Computed values

We ran HSE06 (relaxed in HSE06) on the nitrogen-on-oxygen substitutional defect in InGaZnO4 (amorphous) (at an O site originally bonded to Ga at 1.82 Å, Zn at 2.01 Å, In at 2.11 Å, Fermi level at the conduction band minimum, against ½N2 and ½O2) (remark: a learned potential made the glass; not checked against measurements, and a related check on crystals missed; one site in one model) and found that its formation energy in charge state +1 is 5.37 eV, its formation energy in charge state 0 is 4.68 eV and its formation energy in charge state -1 is 3.40 eV. When the band of the rock of CH3 bonded to Si (mixed with the antisymmetric Si-C stretch of CH3 bonded to Si; the 4th highest in wavenumber of 4 such; one mode per cell) at the reacting site after the step O-H* + SiMe3Cl → O-SiMe2Cl* + CH4 on (101)-oriented alpha-cristobalite SiO2 with 4.9 Q3 Si-OH surface sites per nm² (1.6 nm² cell) is calculated with rev-vdW-DF2 (remark: such values missed their lab check in r2SCAN+rVV10; the product may have lower forms), the harmonic normal-mode frequency is 686 cm^-1.